We ran HSE on rock-salt BaPo and found that its volume is 46.4 Å³ per atom.